Calculated properties

We ran GGA-PBEsol on HfTiMo2Si4 (Pm) (remark: without LO-TO splitting) and found that its highest zone-center phonon is 445 cm-1.